With r2SCAN, we obtain for substitutional Mn on Ti sites at the (113) twin boundary of C54-TiSi2 (0.72 nm² of boundary area per solute atom, cell axes in order of increasing length a, b, c) (remark: not checked against measurements) an E_seg,min (from a substitutional site in bulk TiSi2, negative if bound) of -0.98 eV.
With r2SCAN+rVV10, we obtain for Mn replacing Si at the bilayer graphene/C54 TiSi2(001) coincidence interface (substituting on the most open Si site, one solute atom per 0.59 nm², matched at 1:4 surface cells, rotated by 0.1°, graphene strained by -2.8% and -3.4%, with a the shortest axis and c the longest) (remark: not checked against measurements; an idealized interface, with no sites tried inside the graphene) a segregation energy relative to a substitutional site in bulk TiSi2 (negative = favorable segregation) of -0.97 eV.
With RPBE, we obtain for Ru substituting for Si at the coincidence interface of C54 TiSi2(001) with Si-terminated 3C-SiC(111) (one solute atom per 0.59 nm², matched at 3:7 surface cells, rotated by 10.7°, SiC strained by 1.6% and 1%, with a the shortest axis and c the longest) (remark: not checked against measurements; an idealized interface, with no sites tried inside the SiC) an E_seg,min (from a substitutional site in bulk TiSi2, negative if bound) of -3.10 eV.